Simulation summary

Calculations on V3Mn2 intermetallic (R-3m, No. 166) with DFT (r2SCAN) yield a theoretical density of 6.75 g/cm3, a crystal binding energy relative to isolated atoms of 4.24 eV per atom and a density of states at the Fermi energy of 0.747 per eV per atom.
With DFT (r2SCAN), we obtain for AgMg19Ge20N40 (P1, No. 1) a theoretical density of 4.54 g/cm3, a signed distance to the hull of all other phases (positive above) of 33 meV per atom and a crystal binding energy relative to isolated atoms of 4.48 eV per atom.
Calculations on Sb2S3 (R-3m) with r2SCAN+D4 yield a theoretical density of 4.60 g/cm3 and a signed distance to the hull of all other phases (positive above) of 77 meV per atom. In experiments on Sb2S3 (orthorhombic, Pnma), the density is 4.562 g/cm³ (298 K).
Calculations on the tantalum oxide Ta3O2 (Aem2, No. 39) with r2SCAN+rVV10 yield a theoretical density of 13.54 g/cm3, a signed distance to the hull of all other phases (positive above) of 94 meV per atom, a crystal binding energy relative to isolated atoms of 7.84 eV per atom and a density of states at the Fermi energy of 0.05 per eV per atom.
Calculations on Ba3ScBi3 intermetallic (Cmce, No. 64) with r2SCAN+rVV10 yield a theoretical density of 6.09 g/cm3, a signed distance to the hull of all other phases (positive above) of 8 meV per atom and a crystal binding energy relative to isolated atoms of 3.74 eV per atom.
With DFT (r2SCAN), we obtain for Sc2GeS4 (Fd-3m, No. 227) a theoretical density of 3.07 g/cm3, a signed distance to the hull of all other phases (positive above) of 84 meV per atom and a crystal binding energy relative to isolated atoms of 4.95 eV per atom.
Calculations on the zirconium nitride Zr7N10 (C2/m, No. 12) with DFT (r2SCAN) yield a theoretical density of 5.49 g/cm3, a signed distance to the hull of all other phases (positive above) of 266 meV per atom, a crystal binding energy relative to isolated atoms of 6.63 eV per atom and a density of states at the Fermi energy of 0.21 per eV per atom.
Calculations on the titanium aluminum germanide TiAl2Ge (I-4m2, No. 119) with DFT (r2SCAN) yield a theoretical density of 4.73 g/cm3, a signed distance to the hull of all other phases (positive above) of 42 meV per atom, a crystal binding energy relative to isolated atoms of 4.30 eV per atom and a density of states at the Fermi energy of 0.24 per eV per atom.